Calculated properties

Task: estimate the DFT (r2SCAN) result for an Y4Te3S2(001) slab (C2/m).
Answer: workfunction 3.25 eV

Q: What does r2SCAN+rVV10 give for the (211) surface of Nb6FeRh (Pm-3)?
A: The workfunction is 4.04 eV.

Task: estimate the DFT (r2SCAN) result for a Pt2ThSi2(101) slab (P4/nmm).
Answer: workfunction 3.29 eV

Task: estimate the DFT (r2SCAN) result for an Ir2Y5O12(11-2) slab (C2/m).
Answer: workfunction 4.57 eV

Task: estimate the DFT-PBEsol result for the (10-11) surface of PdAg6 (R-3m).
Answer: workfunction 4.38 eV

Task: estimate the DFT (r2SCAN) result for a CuPdSr(101) slab (Imma).
Answer: workfunction 2.54 eV

Task: estimate the r2SCAN+rVV10 result for the (001) surface of SrLaPt (Pnma).
Answer: workfunction 2.55 eV

Task: estimate the DFT (r2SCAN) result for a CuMg2Gd(010) slab (Cmcm).
Answer: workfunction 2.93 eV

Task: estimate the DFT (r2SCAN) result for the (100) surface of bcc Fe (Im-3m).
Answer: workfunction 3.73 eV
In the lab, the (100) surface of Fe (Im-3m) shows a work function of 4.67 eV (α, single crystal, (100) face, electropolished, cleaned by argon ion bombardment and annealing).

Task: estimate the DFT-PBEsol result for a HfGe(110) slab (Pnma).
Answer: workfunction 3.82 eV

Task: estimate the DFT (r2SCAN) result for a Hf3CN2(103) slab (Immm).
Answer: workfunction 2.39 eV

Q: What does DFT (r2SCAN) give for an In3HfMg2(151) slab (Cmmm)?
A: The workfunction is 3.85 eV.

Task: estimate the DFT (r2SCAN) result for a V3AsO(100) slab (Cmcm).
Answer: workfunction 3.23 eV

Q: What does DFT (r2SCAN) give for the (010) surface of Hf2TiN2 (C2/m)?
A: The workfunction is 3.39 eV.

Task: estimate the DFT (r2SCAN) result for a Ga2MoTi3(11-20) slab (P-3m1).
Answer: workfunction 4.53 eV

Q: What does DFT (r2SCAN) give for a Pd4Fe(310) slab (I4/m)?
A: The workfunction is 4.74 eV.

Q: What does r2SCAN+rVV10 give for the (230) surface of CsKSnBi (Pbcm)?
A: The workfunction is 1.88 eV.

Task: estimate the DFT (r2SCAN) result for a GaCo3Fe2(11-20) slab (P-3m1).
Answer: workfunction 4.78 eV

Q: What does DFT-PBEsol give for a NiPrSi2(110) slab (Cmcm) (treated as non-magnetic)?
A: The workfunction is 3.01 eV.

Q: What does DFT (r2SCAN) give for a Cu2Sc2Si3(112) slab (Cmcm)?
A: The workfunction is 4.27 eV.

Q: What does DFT (r2SCAN) give for an Al4NiMg(211) slab (Pmma) (treated as non-magnetic)?
A: The workfunction is 4.19 eV.

Task: estimate the DFT (r2SCAN) result for an AgPTe(011) slab (Pnma).
Answer: workfunction 5.21 eV

Q: What does DFT (r2SCAN) give for a PbMgCa(100) slab (Pnma)?
A: The workfunction is 2.25 eV.

Task: estimate the DFT (r2SCAN) result for a Nb5TaC6(10-1) slab (C2/m).
Answer: workfunction 3.62 eV

Q: What does r2SCAN+rVV10 give for a Pd4Th3(4-3-11) slab (R-3)?
A: The workfunction is 3.46 eV.

Task: estimate the DFT (r2SCAN) result for a Nb3Ta2O12(100) slab (Pbcn).
Answer: workfunction 4.57 eV

Task: estimate the DFT (r2SCAN) result for a Ni2CuO4(110) slab (I41/amd).
Answer: workfunction 5.74 eV

Task: estimate the r2SCAN+rVV10 result for a Bi3TeS6(100) slab (P21/m).
Answer: workfunction 4.35 eV

Task: estimate the DFT (LDA) result for an InZr2N MAX phase(10-10) slab.
Answer: workfunction 3.95 eV

Task: estimate the DFT (r2SCAN) result for a Bi2Au2Ca3(151) slab (Cmmm).
Answer: workfunction 3.51 eV

Task: estimate the r2SCAN+rVV10 result for a BeY2C2(110) slab (I4/mmm).
Answer: workfunction 3.53 eV

Q: What does DFT (r2SCAN) give for a Ta4GeB(211) slab (P4/mcc)?
A: The workfunction is 4.41 eV.